Simulation summary

NiAs-type IrSn (P63/mmc), +1.5% biaxial strain in the (11-20) plane, other dimensions held
functional: LDA (VWN)
density of states within about 0.2 eV of the Fermi level: 0.410 states/eV per atom
mean Fermi velocity: 7.430 10⁵ m/s